First-principles data

Si(100)-(2×1), with one H on each dimer atom, surface Si atom (bonded to H and 2 Si, and to C of the adsorbate; 0.1 Å above the adsorbate-free surface's top heavy atom) beside reacted CO2 (inserted into a surface Si-Si bond), coverage 0.85 per nm²
functional: r2SCAN on r2SCAN+rVV10 geometries
remark: other products may be lower
ground-state q_Bader(Si): 1.24 e
Bader charge on core-ionised Si, counting the hole's positive charge: 0.01 e

α-quartz SiO2(0001) with a geminal silanol density of 9.7 nm⁻², surface Si atom (bonded to 4 O; 2.8 Å below the surface's top heavy atom; one of 7 alike)
functional: r2SCAN on r2SCAN+rVV10 geometries
ground-state q_Bader(Si): 3.24 e
Bader charge on core-ionised Si, counting the hole's positive charge: 3.53 e

beta-silicon nitride, Au interstitial defect, charge -1, atom: Si with 4 N at 1.73 to 1.74 Å, 4.0 Å from the defect
functional: DFT (r2SCAN)
Si Bader charge q (ground state): 3.08 e
defect-induced change in the Bader charge on silicon: 0.00 e

4H-silicon carbide (P6_3mc), Cl on the C site, 4H polytype, -1 charge state, C site with 4 Si neighbors at 1.88–1.90 Å
functional: DFT (r2SCAN)
average net Bader charge of 2 silicon atoms at a distance of 2.2 Å from the defect centre: 2.72 e
net Bader charge of one silicon atom located 2.6 Å from the center of the defect, for the lower-valued of 2 kinds of site there: 1.87 e
net Bader charge of one silicon atom located 2.6 Å from the center of the defect, for the higher-valued of 2 kinds of site there: 1.94 e
q_Bader(C) at 3.1 Å from the defect centre (mean of 7 atoms, lower-valued of 2 distinct sets there): -2.79 e
5-atom average QTAIM charge for the higher-valued of 2 kinds of C site 3.1 Å from the defect centre: -2.74 e
average net Bader charge of 3 carbon atoms at a distance of 5.4 Å from the defect centre: -2.75 e